Simulation summary

| formula | space group | theory | result |
|---|---|---|---|
| ZnPuO4 | Pnc2 | r2SCAN | m_h* (∥ c) 2.1 m₀; b-axis hole effective mass 3.2 m₀; hole effective mass along the a axis 32 m₀ |
| ordered PdIn0.5Al0.5 | P2_1, monoclinic | r2SCAN | product of resistivity and electron mean free path along the least favourable axis 16.7 ×10⁻¹⁶ Ω m² |
| Y3Ni7Si2 | R-3m, rhombohedral | r2SCAN | CIELAB lightness L* 79; CIE a* 3; CIELAB b* 9; C* 10 |
| C26H22N4O10Zn2 | P-1, triclinic | r²SCAN+rVV10 | nearest-neighbour H–C distance 1.08 angstrom; nearest-neighbour C–O distance 1.24 angstrom; nearest-neighbour N–C distance 1.33 angstrom; minimum C–C interatomic distance 1.37 angstrom; nearest-neighbour Zn–O distance 1.95 angstrom |